First-principles data

r2SCAN + T-matrix and Boltzmann transport run on cubic BAs [F-43m], Si on As's site, charge -1, no free-carrier scattering, 1e20 defects/cm³ (remark: this method missed its lab check on dopants that give free carriers) finished: reduction in lattice thermal conductivity at room temperature = 82 %, added lattice thermal resistivity Δ(1/κL) at room temperature = 3.2 m K/kW
HSE06 run on ZB indium arsenide, Si_In (remark: this method missed its lab check) finished: most positive stable charge = 1 e, lowest stable charge state = 0.00 e
r2SCAN+rVV10 run on clean Si(001)-2×1, reaction PH3(g) → PH2* + H* (dissociative adsorption) at the two atoms of one dimer (bare Ge and bare Ge), 2.36 nm² cell (remark: the adsorbed state is at another site) finished: change in activation energy on including ZPE, with the adsorbed state as the initial state = -0.11 eV, ΔE_ZPE of adsorption, prior to reaction = 0.09 eV
HSE06 on r2SCAN+rVV10 geometries run on Mg-doped wurtzite ZnO with Mg on 58.3% of cation sites, cell and ions relaxed to zero stress, single Mg28Zn20O48 SQS cell (remark: this method missed its lab check) finished: theoretical Eg (counting any defect levels) = 3.92 eV
r2SCAN run on amorphous InGaZnO4 (cooled at 3 K/ps), In atom (with a share of the trapped electrons; neighbours O at 2.09, 2.20, 2.37 and 2.59 Å; nearest metal Ga at 2.75 Å; 2.71 Å from the defect) at interstitial H (charge -1; as a hydroxyl; nearest metals Zn at 2.2 Å, In at 2.6 Å, Ga at 2.6 Å, In at 2.7 Å and In at 2.8 Å) (remark: not checked against measurements; a learned potential made the glass; metals trap two of the electrons, and in HSE06 such forms are almost never as stable as charge +1; includes a lasting rearrangement of the glass; without the cell's charged background, about 0.2 eV higher per unit of positive charge; with the core hole its sign may differ) finished: initial-state chemical shift of the In 1s binding energy from its mean in the defect-free film = 0.20 eV, In 1s binding energy shift in the initial-state approximation, relative to the same atom without the defect = -0.08 eV
ωB97M-V//r2SCAN+rVV10 run on stepped Si(001)-2x1:H surface, SB steps, rebonded edge structure, reaction SiHCl3(g) + H* → SiHCl2* + HCl(g) (exchange with a surface group; the two bonds swap partners) at a surface Si atom that is rebonded to a step, surface cell area 4.73 nm² (remark: not checked against measurements) finished: adsorption energy before reaction, E(adsorbed) − E(separated) = -0.45 eV, E(separated products) − E(separated reactants) = 0.49 eV, E(adsorbed products) − E(separated reactants), before desorption = 0.24 eV, desorption energy of the gas-phase product = 0.25 eV
r2SCAN run on B33 TiNi [Cmcm], axes a < c < b finished: lattice parameter a = 2.906 Å, lattice constant b = 9.367 Å, lattice parameter c = 3.974 Å
r2SCAN run on h-BN-like Al0.75Sc0.25N with 8.33% La substitution on the cation sublattice, layers constrained to be planar, epitaxially strained to the (0001) plane of the wurtzite phase at +2% biaxial strain, single Al32Sc12La4N48 SQS (remark: the same calculation in HSE06 missed its lab check) finished: theoretical Eg (counting any defect levels) = 1.84 eV